DFT results

Within DFT-HSE06, Sc5PdGa4 (space group P4/mmm) is found to have a density of states within about 0.2 eV of the Fermi level of 0.299 states/eV per atom.
Within HISS, a (1 0 0)-oriented surface of LaRuGe (space group P4/nmm, #129) (12.9 Å thick film) is found to have a density of states within about 0.2 eV of the Fermi level of 0.461 states/eV per atom.
Within DFT-HSE06, NiAu3 (space group P4/mmm, #123) is found to have a density of states within about 0.2 eV of the Fermi level of 0.322 states/eV per atom and a mean Fermi velocity of 7.930 10⁵ m/s.
A (0 1 0)-oriented surface of La2RhGa (space group P2_1/m, #11) (5.9 Å thick film) was studied in DFT-r2SCAN, where its density of states within about 0.2 eV of the Fermi level equals 0.845 states/eV per atom.
Y4Ag3Zn (space group P4/mmm) was studied in DFT-PBEsol, where its density of states within about 0.2 eV of the Fermi level equals 0.710 states/eV per atom.
A (1 0 0)-oriented surface of La3Ni2N3P2 (space group I4/mmm, #139) (7.5 Å thick film) was studied in r2SCAN+rVV10, where its density of states within about 0.2 eV of the Fermi level equals 0.495 states/eV per atom.
The (001) surface of Ti5O2 (space group C2/c) (13.4 Å film) was studied in r2SCAN+rVV10, where its density of states within about 0.2 eV of the Fermi level equals 0.679 states/eV per atom.
A (1 1 0)-oriented surface of MnP-type PdSn (6.6 Å thick film) was studied in r2SCAN+SOC, where its density of states within about 0.2 eV of the Fermi level equals 0.495 states/eV per atom.
A (0 0 1)-oriented surface of Zr4NbC4 (space group I4/m, #87) (4.7 Å thick film) was studied in DFT-PBEsol, where its density of states within about 0.2 eV of the Fermi level equals 0.542 states/eV per atom.
Within DFT-HSE06, a (110)-oriented film of NiFe (~10 Å slab cut parallel to {110} of the cubic parent structure, with Mn occupying the outermost Fe sites) (remark: doubtful: the cells may be in different spin or electronic states, so their differences needn't come from the stated change) is found to have a density of states within about 0.2 eV of the Fermi level of 0.246 states/eV per atom and a spin polarisation near the Fermi level of -6.28 %.
A (0 0 1)-oriented surface of W2Mo (space group Cmcm, #63) (4.5 Å thick film) was studied in DFT-r2SCAN (remark: doubtful), where its density of states within about 0.2 eV of the Fermi level equals 0.858 states/eV per atom.
Within HISS, MgSc2Pd4Sn (space group R-3m, #166) is found to have a density of states within about 0.2 eV of the Fermi level of 0.266 states/eV per atom.
Within optB88-vdW, a (1 0 0)-oriented surface of Ru2Rh3Pt4 (space group C2/m, #12) (10.9 Å thick film) is found to have a density of states within about 0.2 eV of the Fermi level of 1.489 states/eV per atom.
Within r2SCAN+SOC, ZrTiSi (space group I4/mmm, #139) is found to have a density of states within about 0.2 eV of the Fermi level of 0.904 states/eV per atom.
A (0 1 0)-oriented surface of PdAgS4 (space group P2/c, #13) (7.7 Å thick film) was studied in vdW-DF-cx, where its density of states within about 0.2 eV of the Fermi level equals 0.560 states/eV per atom.
A (1 1 1)-oriented surface of Ir3Rh (space group Pm-3m, #221) (13.2 Å thick film) was studied in DFT-HSE06 (remark: doubtful), where its density of states within about 0.2 eV of the Fermi level equals 0.878 states/eV per atom.
Within DFT-HSE06, a (1 1 0)-oriented surface of Ta2Mo (space group I4/mmm, #139) (11.3 Å thick film) is found to have a density of states within about 0.2 eV of the Fermi level of 0.625 states/eV per atom.
Within DFT-HSE06, Pd2Sn4Sb (space group R-3m, #166) is found to have a density of states within about 0.2 eV of the Fermi level of 0.442 states/eV per atom.
Within mBEEF, a (0 1 0)-oriented surface of La2AgSi (space group P2_1/m, #11) (8.8 Å thick film) is found to have a density of states within about 0.2 eV of the Fermi level of 0.952 states/eV per atom.
A (1 0 0)-oriented surface of CrB-type TiB (6.5 Å thick film) was studied in DFT-PBEsol, where its density of states within about 0.2 eV of the Fermi level equals 0.674 states/eV per atom.
BaNiSi (space group P4/nmm) was studied in WC, where its density of states within about 0.2 eV of the Fermi level equals 0.707 states/eV per atom.
A (1 0 1)-oriented surface of YMn2Ga4 (space group I4/mmm, #139) (4.0 Å thick film) was studied in DFT-HSE06, where its density of states within about 0.2 eV of the Fermi level equals 0.415 states/eV per atom, its spin polarisation near the Fermi level equals 10.03 % and its largest spin moment on one atom equals 4.430 μB.
V3Rh7 (space group C2/m, #12) was studied in DFT-HSE06, where its density of states within about 0.2 eV of the Fermi level equals 0.521 states/eV per atom.
A (10-10)-oriented surface of NiCu (space group P6_3/mmc, #194) (6.4 Å thick film) was studied in DFT-r2SCAN, where its density of states within about 0.2 eV of the Fermi level equals 0.665 states/eV per atom, its spin polarisation near the Fermi level equals -49.65 % and its largest spin moment on one atom equals 0.762 μB.
Within DFT-HSE06, a (1 0 1)-oriented surface of IrNi5Zn4 (space group P4/mmm, #123) (5.2 Å thick film) (remark: doubtful: the cells may differ in a second way, such as a distortion that only some of them made, so their differences needn't come from the stated change) is found to have a density of states within about 0.2 eV of the Fermi level of 0.522 states/eV per atom.
Within DFT-r2SCAN, a (1 1 0)-oriented surface of WRu2Al (space group P4/mmm, #123) (6.3 Å thick film) is found to have a density of states within about 0.2 eV of the Fermi level of 0.872 states/eV per atom.
Within DFT-r2SCAN, a (1 0 0)-oriented surface of CoPt8 (space group I4/mmm, #139) (12.4 Å thick film) is found to have a density of states within about 0.2 eV of the Fermi level of 1.173 states/eV per atom, a spin polarisation near the Fermi level of -20.81 % and a largest spin moment on one atom of 2.363 μB.
Within mBEEF, a (100)-oriented film of Sc2Al3Ge2 (≈10-Å-thick layer with the outermost Al substituted by Ga, indices in the ordered crystal's lattice basis) is found to have a density of states within about 0.2 eV of the Fermi level of 0.497 states/eV per atom.
Within DFT-HSE06, a (0001)-oriented surface of La3Co3Sb (space group P6_3/m, #176) (8.5 Å thick film) is found to have a density of states within about 0.2 eV of the Fermi level of 0.310 states/eV per atom, a spin polarisation near the Fermi level of 8.16 % and a largest spin moment on one atom of 1.432 μB.
MgYSc2Zn4 (space group R-3m, #166) was studied in DFT-PBEsol, where its density of states within about 0.2 eV of the Fermi level equals 0.703 states/eV per atom.
Within DFT-PBEsol, the (110) surface of Sr2MgAu (space group P4/mmm) (8.1 Å film) (remark: doubtful) is found to have a density of states within about 0.2 eV of the Fermi level of 0.909 states/eV per atom.
Within DFT-PBEsol, a (1 0 1)-oriented surface of Sc2Rh4Pt2B (space group I4/mmm, #139) (4.6 Å thick film) is found to have a density of states within about 0.2 eV of the Fermi level of 1.080 states/eV per atom.